Simulation summary

We ran rev-vdW-DF2//r2SCAN+rVV10 on the reaction [C2H3O2]* + Mo(MeCp)(CO)2(NO) → [C2H3O2]Mo(MeCp)(CO)(NO)* + CO (Mo(MeCp)(CO)2(NO) = dicarbonyl(methylcyclopentadienyl)(nitrosyl)molybdenum) at a full inhibitor layer of acetic acid (bound by AcOH + OH* → C2H3O2* + H2O; 3.4 per nm²), less one molecule per cell, on non-crystalline SiO2 with 4.1 surface OH groups per square nanometer (1.45 nm² cell) (remark: not checked against measurements; one patch of a glass that a learned potential made; the slab has a lower form) and found that its adsorbed-product state energy with respect to the isolated reactants is 0.93 eV.
We ran r2SCAN+rVV10 on the reaction [C4H9S]* + GaMe3 → Me* + [C4H9S]GaMe2 (GaMe3 = trimethylgallium) at a full inhibitor layer of butanethiol (bound by BuSH → C4H9S* + ½ H2; 5.6 per nm²) on clean (100)-oriented TiN surface (1.78 nm² cell) (remark: not checked against measurements; from a constrained structure, not a true saddle; the products lie above the transition state; the reference layer relaxed to a lower form; the top may be a constrained point on the way into the layer) and found that its apparent activation energy relative to the separated reactants is 1.52 eV.
We ran rev-vdW-DF2//r2SCAN+rVV10 on an inhibitor layer of butanethiol (bound by BuSH → C4H9S* + ½ H2) on clean W(110) surface (1.48 nm² cell) (remark: r2SCAN+rVV10 missed its lab check on layers' densities and losses) and found that its reaction energy per added molecule from 0 to 0.7 per nm² is -2.56 eV.
When the reaction O-[C3H9Si]* + Hf(OiPr)4 → O-Hf(OiPr)3* + [C3H9Si]OiPr (Hf(OiPr)4 = tetraisopropoxohafnium) at a full inhibitor layer of (dimethylamino)trimethylsilane (bound by SiMe3(NMe2) + H* → SiC3H9* + C2H7N; 2.5 per nm²), less one molecule per cell, on amorphous HfO2 with 6.7 OH per nm² (1.19 nm² cell, gas at 10 Pa) is calculated with transition-state theory on r2SCAN+rVV10 (remark: not checked against measurements; an upper limit; one patch of a glass that a learned potential made; with estimated vibrations), the log10 of the reaction probability per impingement at T = 250 °C is 0.0.